{"formula": "orthorhombic perovskite NaCoF₃(100) surface", "case": "11.2 Å thick", "xc": "HSEsol", "remark": "not the ground state", "largest spin moment on one atom [μB]": 2.729}
{"formula": "Fr2ScAgCl6", "sg": "Fm-3m", "case": "(110) surface, 11.0 Å film", "xc": "HISS+SOC", "electron affinity [eV]": 2.9}
{"formula": "Ge2 Mn2 Zr1(100) surface", "sg": "No. 139", "case": "7.5 Å thick", "xc": "DFT-PBEsol", "density of states within about 0.2 eV of the Fermi level [states/eV per atom]": 0.811, "spin polarisation near the Fermi level [%]": 1.07, "largest spin moment on one atom [μB]": 2.866}
{"formula": "La2TiIr4Ge3", "sg": "C222", "case": "Mn substituting for Ir (site 1 of 3), 1 in 12", "xc": "DFT-r2SCAN", "substitution energy [eV]": 0.9}
{"formula": "Al1 Mg3 Pd4", "sg": "No. 139", "case": "v_Pd⁰, 32 atoms per supercell, pure elements as reference", "xc": "DFT-r2SCAN", "formation energy [eV]": 1.7}
{"formula": "fluorite-type PtIn₂", "case": "Pb_In, substituted fraction x = 1/16", "xc": "DFT-r2SCAN", "substitution energy [eV]": 0.7}
{"formula": "B2 C2 Y1(101) surface", "sg": "No. 140", "case": "10.6 Å thick", "xc": "DFT-HSE06", "work function [eV]": 3.0}
{"formula": "Cs4RuO4", "sg": "I4/m", "case": "(100) surface, 4.3 Å film", "xc": "r²SCAN+D3(BJ)", "remark": "not the ground state; doubtful: it includes the strain energy of another functional's geometry", "surface energy [J/m²]": 0.4}
{"formula": "Bi2 O5 Sr2", "sg": "No. 14", "case": "Zn_Bi, substituted fraction x = 1/8", "xc": "DFT-HSE06", "remark": "doubtful: a missing or small moment may come from starting with too little spin, or none", "calculated widest gap near the Fermi level [eV]": 2.865, "calculated gap between filled and empty levels [eV]": 0.000}
{"formula": "Co1 Ge1 Zr1(100) surface", "sg": "No. 129", "case": "5.7 Å thick", "xc": "DFT-PBEsol", "work function [eV]": 3.9}
{"formula": "Pt1 Sr1 Zn1(112̄0) surface", "sg": "No. 194", "case": "4.3 Å thick", "xc": "DFT-r2SCAN", "work function [eV]": 2.9}
{"formula": "Ge1 Ta2(101) surface", "sg": "No. 140", "case": "10.0 Å thick", "xc": "vdW-DF3-opt2", "work function [eV]": 4.3}